Computed values

* YSc2AlN4 (space group No. 8), (100)-plane biaxial strain: -0.75%: DFT (LDA) calculated smallest direct gap 1.191 eV